Calculated properties

PBE run on BaYInTe₃ (Imm2) finished: formation enthalpy = -1.22 eV atom⁻¹